{"compound": "quartz (silicon(IV) oxide)", "space_group": "#154", "system": "Au-for-Si substitution, charge -2, spin 1/2, about C1 symmetry, nucleus: O with 2 Si at 1.59 to 1.64 Å, 4.73 Å from the atom with the most spin", "method": "r2SCAN on HSE06 geometries", "remark": "in a test radical the isotropic part was over 25% off the all-electron value", "Fermi contact hyperfine coupling a_iso of ¹⁷O [MHz]": -8.93, "anisotropic part b of the ¹⁷O hyperfine interaction (A∥ = a_iso + 2b) [MHz]": -1.20}
{"compound": "baddeleyite-type hafnium dioxide", "system": "O monovacancy, charge -1, spin 1/2, on the O site with 4 Hf at a mean 2.20 Å, about C1 symmetry, nucleus: O with 3 Hf at 2.02 to 2.10 Å, 2.08 Å from the atom with the most spin", "method": "HSE06", "Fermi contact hyperfine coupling a_iso of ¹⁷O [MHz]": -3.65, "anisotropic part b of the ¹⁷O hyperfine interaction (A∥ = a_iso + 2b) [MHz]": -3.03, "nuclear quadrupole coupling constant of ¹⁷O [MHz]": 1.04, "η_EFG": 0.50, "Voronoi atomic spin population ρ [electrons]": 0.050, "atomic p spin population ρp (PAW sphere) [electrons]": 0.010}